First-principles data

We ran transition-state theory on r2SCAN+rVV10 on the reaction Mo(CO)6 → Mo(CO)5* + CO* at a full inhibitor layer of bis(dimethylamino)dimethylsilane (bound by SiMe2(NMe2)2 → SiC4H12N* + C2H6N*; 1.1 per nm²) on bare TiN(100) (1.78 nm² cell, gas at 10 Pa) (remark: not checked against measurements; no saddle was found; the products lie above the transition state; with estimated vibrations) and found that its log10(r_fwd / s⁻¹) per site at 250 °C, reverse reaction neglected is 0.9.
When the reaction Mo(PhEt)2 → Mo(PhEt)* + PhEt* (Mo(PhEt)2 = bis(ethylbenzene)molybdenum) on clean Cu(111) surface (1.48 nm² supercell, gas pressure 10 Pa) is calculated with transition-state theory on r2SCAN+rVV10 (remark: this method missed its lab check on sticking probabilities; a structure isn't fully relaxed; crowded by its periodic images; the adsorbed molecule is an ion; the path was followed in a higher electronic state; the saddle covers only part of the step), the log10(r_fwd / s⁻¹) per site at 250 °C, reverse reaction neglected is -0.5.
When the reaction MoF6 → MoF5* + F* (with one of the surface's O pulled off it and onto the Mo) on amorphous InGaZnO4 with 6.9 OH per nm² (1.16 nm² cell, gas at 10 Pa) is calculated with transition-state theory on ωB97M-V//r2SCAN+rVV10 (remark: r2SCAN+rVV10 missed its lab check on sticking probabilities; a lower, reacted state exists; an approximate top, which may be no true saddle; includes a rearrangement of the surface; one patch of a glass that a learned potential made; other bonds change too; the saddle covers only part of the step; the saddle may be that of another motion; the slab has a lower form; with estimated vibrations), the log10(r_fwd / s⁻¹) per site at 250 °C, reverse reaction neglected is 4.2.
When the reaction MoCl5 → MoCl4* + Cl* at a full inhibitor layer of phenylphosphonic acid (bound by PhPO3H2 → PC6H6O3* + ½ H2; 2.0 per nm²), less one molecule per cell, on bare Mo(110) (1.54 nm² cell, gas at 10 Pa) is calculated with transition-state theory on r2SCAN+rVV10 (remark: not checked against measurements; with estimated vibrations), the log10(r_fwd / s⁻¹) per site at 400 °C, reverse reaction neglected is 4.1.
We ran transition-state theory on optB88-vdW//r2SCAN+rVV10 on the reaction Ru(dmbd)(CO)2* + H2 → RuH(dmbd)(CO)2* + H* (with that H on an atom that held the fragment) on amorphous MoO3 with 4.1 OH per nm² (a model of molybdenum's native oxide), carrying the product of Ru(dmbd)(CO)3 → Ru(dmbd)(CO)2* + CO (1.46 nm² supercell, gas pressure 10 Pa) (remark: not checked against measurements; a structure isn't fully relaxed; from a constrained structure, not a true saddle; its electronic state is in doubt; one patch of a glass that a learned potential made; the adsorbed and transition states count from slightly different forms of the surface; the precursor's own reaction is doubtful; the reference surface relaxed to a lower form; with estimated vibrations) and found that its log10(r_fwd / s⁻¹) per site at 250 °C, reverse reaction neglected is -4.7.
When the reaction [C6H6N]* + MoCl5 → Cl* + [C6H6N]MoCl4* at a full inhibitor layer of aniline (bound by aniline + OH* → C6H6N* + H2O; 3.9 per nm²) on amorphous Ta₂O₅ surface with an OH density of 4.7 nm⁻² (1.27 nm² supercell, gas pressure 10 Pa) is calculated with transition-state theory on rev-vdW-DF2//r2SCAN+rVV10 (remark: not checked against measurements; from a constrained structure, not a true saddle; its electronic state is in doubt; one patch of a glass that a learned potential made; the adsorbed precursor is ionized, so this holds only at about one per cell; the slab has a lower form; the top may be a constrained point on the way into the layer; the top of the way in, as none of the reaction's own was located; with estimated vibrations), the log10(r_fwd / s⁻¹) per site at 400 °C, reverse reaction neglected is -1.6.
When the reaction Hf(NO3)4 → Hf(NO3)3* + NO3* at a full inhibitor layer of acetic acid (bound by AcOH + OH* → C2H3O2* + H2O; 6.7 per nm²) on amorphous HfO₂ surface with an OH density of 6.7 nm⁻² (1.19 nm² supercell, gas pressure 10 Pa) is calculated with transition-state theory on HSE06-D3(BJ)//r2SCAN+rVV10 (remark: not checked against measurements; a higher saddle may lie on the way; a surface atom is drawn up, over an unknown barrier; no saddle was found; one patch of a glass that a learned potential made; the products lie above the transition state; with estimated vibrations), the log10(r_fwd / s⁻¹) per site at 250 °C, reverse reaction neglected is -11.3.
When the reaction HfCl4 → HfCl3* + Cl* at a full inhibitor layer of benzoic acid (bound by PhCOOH → C7H5O2* + ½ H2; 2.0 per nm²) on clean W(110) surface (1.48 nm² supercell, gas pressure 10 Pa) is calculated with transition-state theory on optB88-vdW//r2SCAN+rVV10 (remark: not checked against measurements; from a constrained structure, not a true saddle; no saddle was found; the inhibitors move aside, over an unknown barrier; with estimated vibrations), the log10(r_fwd / s⁻¹) per site at 250 °C, reverse reaction neglected is 4.1.